First-principles data

crystal  space group  system  theory  remark  result
CsBi$_2$F$_7$  -  (100)-oriented slab, ~7 Å thick, indexed on the ordered crystal's axes  LDA  -  E$_{vac}$ − E$_{CBM}$ 3.21 eV
ZrTi$_2$Pt$_9$  P4/mmm  point defect Ta$_{Ti}$, 1 out of 4  PBEsol  doubtful: the average over energy may be far from the value at the Fermi level itself, and can even change the other way  near-Fermi-level density of states (DOS, window half-width ≈ 0.4 eV) 0.781 states/eV per atom
AgBO2  I-42d  -  r2SCAN  -  electron band mass 0.48 m_e
MnB  Cmcm  point defect Cr$_{Mn}$, 1 out of 12  r2SCAN  -  near-Fermi-level density of states (DOS, window half-width ≈ 0.4 eV) 0.381 states/eV per atom; spin polarization ratio near the Fermi energy 15.80 %; net spin magnetic moment per cell 24.13 μB; max. atomic spin moment m$_s$ 2.359 μB
Fe$_9$PtPd$_2$  P$\bar{3}$m1  -  MACE-MPA-0 (machine-learned potential)  -  elastic constant C$_{44}$ 35.71 GPa; Poisson's ratio (Voigt–Reuss–Hill average) 0.375; longitudinal wave speed c$_L$ in a polycrystal 4.565 km s⁻¹; polycrystalline transverse sound velocity 2.040 km s⁻¹; elastic-constant Debye temperature T$_D$ 291.2 K
GeSi$_5$C$_5$Sn  P2  point defect V$_{C}^{0}$ (site 2 of 3), 24-atom supercell, elemental reference states  r2SCAN  -  energy of formation 1.57 eV
Sc$_2$GaF$_9$  P$\bar{3}$m1  -  TASK  doubtful  directionally averaged hole effective mass (harmonic mean) 3.388 m_e
AuGa(100) surface  Pnma  9.1 Å thick  PBEsol  -  surface energy σ 1.03 J m-2
RuRh  -  (10$\bar{1}$1)-oriented slab, ~9 Å thick ({20-21} of the parent hexagonal lattice), outermost Rh replaced by Ni  PBEsol  -  work function 4.81 eV
Ga4SiGeTe2  I-4  -  HSEsol  -  electron band mass 0.15 m_e
Rh3Pt12Cu  P4/mmm  Fe substituting for Pt (site 3 of 5), 8.33% Fe  WC  -  near-Fermi-level density of states (DOS, window half-width ≈ 0.4 eV) 1.280 states/eV per atom; spin polarization ratio near the Fermi energy -1.09 %; net spin magnetic moment per cell 4.216 μB; max. atomic spin moment m$_s$ 3.030 μB
W$_5$Ag$_2$  C2/m  -  EAM (force field)  -  lowest optical-branch frequency at the BZ center (negative for an imaginary mode) 60.57 cm^-1
SrCuTiH$_6$  F$\bar{4}$3m  -  LDA  -  near-Fermi-level density of states (DOS, window half-width ≈ 0.4 eV) 0.606 states/eV per atom; spin polarization ratio near the Fermi energy 60.58 %; max. atomic spin moment m$_s$ 0.688 μB
1T-PtS$_2$  P$\bar{3}$m1  point defect Nb$_{Pt}$, 1 out of 9  r²SCAN+rVV10  -  substitution energy -1.00 eV
HfNb$_3$V$_2$N$_6$  P3m1  point defect Zr$_{Hf}$, 1 out of 4  PBEsol  -  near-Fermi-level density of states (DOS, window half-width ≈ 0.4 eV) 0.341 states/eV per atom
CaNi5Al7  C2  Ga substituting for Al (next to 6 Al and 4 Ni), 1 in 14  LDA  -  near-Fermi-level density of states (DOS, window half-width ≈ 0.4 eV) 0.482 states/eV per atom
In4N2PAs  P-42m  neutral P vacancy, 32-atom cell  HSE06  -  calculated largest E$_g$ near the Fermi energy 0.612 eV; calculated HOMO-LUMO energy gap ΔE$_{HL}$ 0.000 eV
Rh3Co7  P-6m2  Ni substituting for Rh (site 1 of 2), 16.7% Ni  PBEsol  -  lattice parameter a 2.556 Å; c-axis length 20.20 Å; average distance from the impurity site to the 12 nearest atoms 2.503 Å; volume change per atom -1.597 %
Zr$_3$PdPtNiAl$_3$  P$\bar{6}$  -  MACE-MPA-0 (machine-learned potential)  -  elastic-constant Debye temperature T$_D$ 300.2 K
InGa$_2$BAs$_4$(11$\bar{2}$0) surface  R3m  5.9 Å thick  r²SCAN+D3(BJ)  doubtful: it includes the strain energy of another functional's geometry  surface energy σ 0.62 J m-2
Ag$_3$In$_2$GaSe$_6$  C2  point defect In$_{Ag}^{0}$ (site 1 of 4), 24-atom supercell, elemental reference states  LDA  doubtful: it includes the strain energy of another functional's geometry  energy of formation 0.20 eV
MnAl$_2$Ge  -  (001)-oriented slab, ~8 Å thick, indexed on the ordered crystal's axes, outermost Al replaced by Tl  PBEsol  -  work function 3.79 eV
CaLa$_2$Ni$_2$(100) surface  Cmmm  6.2 Å thick  HSE06  -  near-Fermi-level density of states (DOS, window half-width ≈ 0.2 eV) 0.753 states/eV per atom
L12 PdCu$_3$  Pm$\bar{3}$m  -  HSE06  -  near-Fermi-level density of states (DOS, window half-width ≈ 0.4 eV) 0.245 states/eV per atom